Simulation summary

- ZrMoTe4 [P21/m], neutral Te vacancy (site 1 of 4), 24-atom cell: r2SCAN+rVV10 mean density of states in a window of roughly ±0.4 eV centred on EF 0.445 states/eV per atom
- cadmium manganese telluride (CdMnTe₂) [P-3m1]: PET-OMat-S (machine-learned potential) softest optical mode frequency at q = 0 (negative if unstable) 57.92 cm^-1
- zirconium titanium niobium nitride (Zr₂TiNbN₄) [C2/m], (010) slab, 4.7 Å thick: DFT-r2SCAN mean density of states in a window of roughly ±0.2 eV centred on EF 0.546 states/eV per atom
- MgAg intermetallic [R-3m], Mg-site Zn (ZnMg), with 25% zinc: DFT-PBEsol a 2.961 Å, length of lattice vector c 13.64 Å, mean distance between the dopant and its 12 nearest neighbours 2.903 Å, change in average atomic volume -4.570 %